DFT results

r²SCAN+rVV10 predicts that interstitial H near the interface of amorphous HfO2 on monolayer WSe2 (5.3 Å into the amorphous HfO2 from interface 1, bonded to 1 O at charge +1, bonded to 3 Hf at charge -1, Fermi level at the VBM of monolayer WSe2, against H2 molecules) (remark: one site in one model; its depth differs with its charge; not checked against measurements) has a formation energy of the +1 charge state of -0.38 eV.
DFT-r2SCAN predicts that H interstitial near the amorphous La₂O₃/amorphous SiO₂ interface (5.5 Å into the amorphous La2O3 from interface 1, bonded to 1 La + 1 O at charge +2, bonded to 4 La at charge -1, Fermi level at the VBM of amorphous La2O3, against H2 molecules) (remark: one site in one model; the H stays a proton, with its electrons on the stack's own atoms; not checked against measurements) has a formation energy of the 0 charge state of 1.05 eV.
DFT-HSE06 predicts that Zn interstitial near the amorphous Al₂O₃/amorphous InGa₃Zn₂O₈ interface (4.8 Å into the amorphous Al2O3 from interface 2, bonded to 4 O at charge +2, Fermi level at the VBM of amorphous InGa3Zn2O8, against hcp Zn) (remark: one site in one model; a hybrid's energy for a metal is a doubtful reference; not checked against measurements) has a formation energy of the +2 charge state of -5.98 eV.
r²SCAN+rVV10//rev-vdW-DF2 predicts that SiCl₂SiCl₃ on Si-terminated Mo₅Si₃(110) (remark: the same calculation in rev-vdW-DF2 missed its lab check) has a formation energy (gas-phase references: HCl, SiH₄, H₂) of -5.84 eV.
RPBE//rev-vdW-DF2 gives adsorbed SiH₂I on dmap-precovered (1.9 nm⁻²) Ni/Si-terminated NiSi(111) (1.54 nm² cell, dmap: 1-dimethylamino-2-propoxide) (remark: the same calculation in rev-vdW-DF2 missed its lab check on clean surfaces; the layer has a lower arrangement that the search missed) a formation energy (gas-phase references: SiH₄, HI, H₂) of -1.53 eV.
optB88-vdW//rev-vdW-DF2 predicts that SiHSiH/Ir(100) (remark: the same calculation in rev-vdW-DF2 missed its lab check; some starts fell apart, so it may be short-lived) has a formation energy relative to SiH₄(g) and H₂(g) of -3.31 eV.
DD-PBE0 gives self-trapped holes (a peroxide at charge +2) in amorphous Ga-Zn oxide (Ga:Zn = 2:1) (on atoms within a few Å of an O site at the top of the valence band, originally bonded to Ga at 1.82 Å, Zn at 1.85 Å, Zn at 1.91 Å, Fermi level at the conduction band minimum, against the perfect film) (remark: a learned potential made the glass; not checked against measurements, and a related check on crystals missed; one site in one model) an energy required to form the defect in charge state +2 of 5.93 eV.
HISS gives Zr on Si's site near the interface of Hf0.5Zr0.5O2/SiO2 on Si(001) (0.6 Å into the amorphous Hf0.5Zr0.5O2 from interface 3, the second interface of SiO2 with Hf0.5Zr0.5O2, at a site bonded to 4 O, Fermi level at the VBM of Si, against hcp Zr and Si) (remark: one site in one model; a hybrid's energy for a metal is a doubtful reference; not checked against measurements) a formation energy of the 0 charge state of -0.49 eV.
HISS gives N substituting for O near the SiO₂/Al₀.₂₅Ga₀.₇₅N interfaces on both polar faces (1.2 Å into the amorphous SiO2 from interface 2, the N face, (000-1), of Al0.25Ga0.75N against SiO2, at a site bonded to 2 Si, Fermi level at the VBM of Al0.25Ga0.75N, against N2 molecules and O2 molecules) (remark: one site in one model; not checked against measurements) a formation energy of the 0 charge state of 4.23 eV and a formation energy of the -1 charge state of 6.46 eV.
RPBE//rev-vdW-DF2 predicts that Co(CH₂CHCH)(CO)₃ on Co/Si-terminated CoSi₂(110) (remark: the same calculation in rev-vdW-DF2 missed its lab check) has a formation energy (reference phases: Co(s), CH₄(g), H₂O(g), H₂(g)) of 9.45 eV.
optB88-vdW//rev-vdW-DF2 gives CH₃CHOH* on Rh(111) bearing 2.5 pre-adsorbed N,N′-dimethylacetamidinate (Me-amd) ligands per nm² (1.57 nm² cell, Me-amd: N,N'-dimethylacetamidinate) (remark: the same calculation in rev-vdW-DF2 missed its lab check on clean surfaces) a formation energy (gas-phase references: CH₄, H₂O, H₂) of 1.22 eV.
DFT-r2SCAN gives Si on C's site near the interface of SiO2 on 4H-SiC(1-100) (0.2 Å into the amorphous SiO2 from interface 2, at a site bonded to 1 O + 3 Si, Fermi level at the VBM of 4H-SiC, against Si and graphite) (remark: one site in one model; its depth differs with its charge; not checked against measurements) a formation energy of the +1 charge state of -0.14 eV.